| Compound | Space group | measured | Method | Formation enthalpy [eV/atom] |
|---|---|---|---|---|
| Ho₆Bi₂ON | Fm3̄m, no. 225 | - | r²SCAN | -1.25 |
| Cs₂TlCuF₆ | C2/m, no. 12 | - | r²SCAN | -2.37 |
| LiMgF3 | Im-3 | - | r²SCAN | -3.50 |
| CsLiCdS₂ | I4̄m2, no. 119 | - | r²SCAN | -1.27 |
| BaSe | P63/mmc | BaSe (Fm-3m): formation enthalpy = -89 kcal/mol (298.15 K) | r2SCAN+rVV10 | -2.32 |
| ReNBr₃ | P1̄, no. 2 | - | r2SCAN+rVV10 | -0.32 |
| LuAuAl | P6̄m2, no. 187 | - | r²SCAN | -0.80 |
| Rh₅Be₃Zn₂ | P4/mmm, no. 123 | - | r²SCAN | -0.53 |
| KLaTi₂O₆ | I4̄2m, no. 121 | - | HSE | -3.14 |
| MgMn₁₉O₂₀ | I4̄, no. 82 | - | r2SCAN+U | -2.01 |
| NaF | P6₃/mmc, no. 194 | NaF (villiaumite, Fm-3m): formation enthalpy = -2.988 eV/atom | r²SCAN | -2.91 |
| W₃BP₂ | Fdd2, no. 43 | - | GGA-PBE | -0.32 |
| rock-salt YSb | Fm-3m | formation enthalpy = -50 kcal/mol (NaCl type) | r²SCAN | -1.40 |
| Fe2CoRh | Fm-3m | - | GGA-PBE | -0.02 |
| CsH | I4₁/amd, no. 141 | CsH (Fm-3m): formation enthalpy = -55 kJ/mol, or -0.285 eV/atom | r²SCAN | -0.15 |
| Y12Ni5Ga2 | Imm2 | - | r²SCAN | -0.34 |